Calculated properties

| Compound | Symmetry | Case | Functional | Remark | Result |
|---|---|---|---|---|---|
| Al5InPAs5 | R3, rhombohedral | - | HSE06 hybrid DFT | - | average volume per atom 23.3 Å^3/atom |
| KOsF6 | R-3 | (11-20) surface, 11.3 Å film | HSE06 hybrid DFT | - | ionization potential 9.11 eV |
| RuAl2 | I4/mmm | V substituting for Al, 1 in 18 | r2SCAN meta-GGA | - | substitution energy 1.29 eV |
| SbBO3 | P-1, triclinic | 2D sheet, 2-layer slab | HSE06+D3(BJ) | - | m_e* 1.19 m0 |
| PrNiON | Pmmm | - | GGA-PBEsol | - | maximum site-projected spin moment 1.506 Bohr magnetons |
| Li2PtO3 | C2/m | (010) surface, 9.0 Å film | r2SCAN+rVV10 | - | surface formation energy 3.29 J/m^2 |
| Sr2ZrSnO6 | P2_1/c, monoclinic | (010) surface, d_slab = 8.7 Å | SG4 | doubtful: it includes the strain energy of another functional's geometry | surface formation energy 1.25 J/m^2 |
| InGa3Al4P8 | R3m, rhombohedral | neutral V(P) (site 8 of 8), 48 atoms per supercell | HSE06 hybrid DFT | - | calculated occupied-unoccupied gap 0.026 eV; maximum site-projected spin moment 0.111 Bohr magnetons |